Simulation summary

Calculations on hexagonal GaLa2Si2Ge (P-6m2, no. 187) (on the lattice of La2GaAl2Ge) with GGA-PBEsol yield a density of states within about 0.2 eV of the Fermi level of 0.609 states/eV per atom, a Drude plasma energy (mean over directions) of 4.269 eV, a Drude plasma energy (in the basal plane) of 4.625 eV, a Drude plasma energy (along c) of 3.449 eV, a resistivity times mean free path, ρλ (mean over directions) of 14.82 10⁻¹⁶ Ω m² and a resistivity times mean free path, ρλ (in the basal plane) of 13.23 10⁻¹⁶ Ω m².
With r²SCAN-L, we obtain for Ti4ZrN4 (I4/m) (-4.5% biaxial strain in the (001) plane, other dimensions held) a density of states within about 0.2 eV of the Fermi level of 0.491 states/eV per atom.
Calculations on orthorhombic AlGa2HgY (F222, no. 22) with HSE12 yield a volume of 20.0 Å³/atom.
With LDA, we obtain for orthorhombic As2O3 (Fdd2, no. 43) a mean electronic relative permittivity of 3.452 and a long-wavelength refractive index (mean over directions) of 1.858. As measured, As2O3 (phase not stated) has a refractive index of 1.755 (at 589 nm, 3-coordinate polymorph).
With LDA, we obtain for trigonal PtVS3Se (P3m1, no. 156) a formation energy of -0.73 eV/atom.
With r²SCAN, we obtain for tetragonal CuCo2Nb (P4/mmm, no. 123) a density of states within about 0.2 eV of the Fermi level of 0.202 states/eV per atom and a mean Fermi velocity of 4.158 10⁵ m/s.
With GGA-PBEsol, we obtain for orthorhombic InMgLiO3 (Imm2, no. 44) a volume of 10.3 Å³/atom.
Calculations on La2PdCuGe2 (P-6m2) (+2.4% uniaxial strain along [1-100], other dimensions held) with HSE yield a lowest optical phonon at the zone centre (negative if imaginary) of 34.45 cm⁻¹.
Calculations on Cs2Li2SSe (P4mm) with GGA-PBEsol yield a static dielectric constant of 9.4.
Calculations on ZrGaAl2 (I4/mmm) with GGA-PBEsol (remark: without LO-TO splitting) yield a highest zone-center phonon of 305 cm-1.
With GGA-PBEsol, we obtain for tetragonal Al4ZnNi (I4_1/amd, no. 141) an elastic constant C33 of 175.8 GPa, an elastic constant C44 of 60.55 GPa, a Poisson's ratio (Hill average) of 0.273, a longitudinal speed of sound in a polycrystal of 6.494 km/s, a transverse speed of sound in a polycrystal of 3.631 km/s and an elastic Debye temperature of 478.2 K.
With r²SCAN+D3(BJ), we obtain for monoclinic ZnN6 (P2_1/c, no. 14) (remark: without LO-TO splitting) a highest zone-center phonon of 2283 cm-1.